{"formula": "TaV5Cr2", "sg": "I4/mmm", "xc": "AM05", "remark": "doubtful: it includes the strain energy of another functional's geometry", "V3Cr–Ta3Cr mixing energy (P4/mmm endmembers as reference) [meV atom⁻¹]": 32.71}